Calculated properties

Task: estimate the PBE0-D3(BJ)//ωB97X-D3(BJ) result for gaseous RuH4⁺ (doublet, rearranged, cation of: ruthenium tetrahydride).
Answer: electronic energy of the quartet relative to the doublet 0.14 eV

Q: What does ωB97M-V//r²SCAN+rVV10 give for a substrate-free MoS$_2$ monolayer with sulfur vacancies on 1/16 of its top-face S sites and adsorbed HBr (undissociated, 0.72 molecules/nm²) (remark: not checked against measurements)?
A: The adsorption energy (negative if bound) is -0.33 eV.

Q: What does r2SCAN give for the Σ57 (227)[1-10] symmetric tilt grain boundary in CsCl-type RuAl (remark: not checked against measurements)?
A: The work of separation to the crystal's plain, relaxed faces is 3.65 J/m² and the work of cleaving the perfect crystal on the boundary's planes is 5.49 J/m².

Task: estimate the LAK ΔSCF on r²SCAN geometries result for an In atom (neighbours O at 2.10, 2.10, 2.12, 2.15, 2.27 and 2.56 Å; nearest metal Ga at 3.29 Å) in amorphous In-Ga oxide (In:Ga = 2:1) (defect-free, quenched sample 2) (remark: not checked against measurements; a learned potential made the glass).
Answer: core-level In 3d binding-energy shift (relative to its element's mean in the defect-free film) -0.09 eV